First-principles data

formula  case  method  remark  result
O vacancy in the vicinity of the a-InGaZn4O7/a-Al2O3 interface  z = 3.8 Å into a-InGaZn4O7 (z = 0 at interface 2), bonding neighbors: 1 Ga, 1 In, 1 Zn  TASK  one site in one model; a metastable level in HSE06; the glass itself may hold the carrier; the same calculation in HSE06 missed its lab check  Fermi level above the amorphous InGaZn4O7 VBM at which charge states +1 and 0 have equal formation energy 0.70 eV
interstitial O near the interface of amorphous HfO2 on amorphous InGaZn4O7  4.3 Å into the amorphous HfO2 from interface 1, bonded to 2 Hf + 1 O at charge +2, bonded to 3 Hf at charge -2  TASK  one site in one model; one charge is only metastable; the glass itself may hold the carrier; not converged with the cell's size; the same calculation in HSE06 missed its lab check  Fermi level above the amorphous InGaZn4O7 VBM at which charge states +2 and +1 have equal formation energy -0.76 eV; Fermi level above the amorphous InGaZn4O7 VBM at which charge states +2 and 0 have equal formation energy -0.20 eV